r2SCAN gives L11 PtPd (No. 166) a mean atomic volume of 15.1 Å^3/atom.
PBEsol gives PtPdNi2Si4 (No. 6) a density of states within about 0.2 eV of the Fermi energy of 0.257 states/eV per atom.
HSE06@PBE predicts that ordered NaTa0.5Nb0.5O3 (No. 123) (+2.25% shear, axes [001] and [100]) has a calculated lowest direct bandgap of 3.879 eV.
SevenNet-0 (machine-learned potential) predicts that CoVO4 (No. 65) (remark: without LO-TO splitting) has a highest phonon wavenumber at q = 0 (without LO–TO splitting) of 684 cm-1.
LDA predicts that cubic germanium telluride has a calculated lowest direct bandgap of 0.420 eV.
vdW-DF-C09 gives B2 MgAg ((111)-plane biaxial strain: +0.75%) a density of states within about 0.2 eV of the Fermi energy of 0.286 states/eV per atom, an average v_F of 13.00 10⁵ m/s, a strain energy of 1.148 meV atom⁻¹ and a mean in-plane normal stress in the tension-positive convention of 1.366 GPa.
PBE gives ordered Hf1.5Zr1.5N2O3 (No. 8) a calculated bandgap energy of 2.84 eV.
Tersoff (force field) predicts that ordered Si0.5Ge0.5 (No. 166) (uniaxial [11-20] strain of -2%) has a mean atomic volume of 21.0 Å^3/atom.
HSE06 predicts that ilmenite-type magnesium metastannate (No. 148) has a calculated bandgap energy of 4.42 eV. In experiments on MgSnO3 (phase not stated), the optical gap is 3.38 eV (film, direct allowed, spray-deposited from 1:1 Mg:Sn solution, annealed at 500 C, Tauc plot).
PBE gives CdAg2Sn (No. 216) an average v_F of 9.677 10⁵ m/s.
SevenNet-0 (machine-learned potential) gives VMoSi4 (C2/m) a formation enthalpy of -0.50 eV atom⁻¹.
PBE predicts that Lu3ZrSe4 (No. 221) has a calculated bandgap energy of 0.00 eV.
PBE predicts that Ti3MoRuCo (No. 99) ((001)-plane biaxial strain: +1%) has a lattice constant a of 3.109 angstrom, a unit cell dimension c of 9.164 angstrom, a density ρ of 7.491 g cm⁻³, an average nearest-neighbor distance of 2.663 angstrom, a minimum first-shell distance around Mo of 2.689 angstrom and a first-shell Mo bond distance (max.) of 2.716 angstrom.
TPSS gives yttrium niobate (YNbO4) (No. 4) ((001)-plane biaxial strain: -2%) an effective mass of electrons of 1.58 m_e.
rSCAN gives CdMnTe2 (R3m) (remark: not the ground state) a maximum local spin moment of 4.338 μ_B.
PBE gives AuIn (No. 164) a mean atomic volume of 24.4 Å^3/atom.